Calculated properties

DFT (LDA) predicts that hexagonal MoSeTe in No. 187 (remark: doubtful: it includes the strain energy of another functional's geometry) has an E$_{f}$ of -0.41 eV atom⁻¹.
In experiments on SiC (cubic, beta, F-43m), the formation enthalpy is -65.3 kJ/mol (298.15 K). rVV10 predicts that rock-salt SiC has an E$_{f}$ of 0.60 eV atom⁻¹.
DFT-PBE gives orthorhombic ordered GeS$_{0.8}$Se$_{0.2}$ in No. 71 an E$_{f}$ of -0.20 eV atom⁻¹.
DFT-PBEsol predicts that rhombohedral PAs in No. 160 (remark: doubtful: it relaxed to a cell whose proportions differ from the given one's by over 8%) has an E$_{f}$ of 0.03 eV atom⁻¹.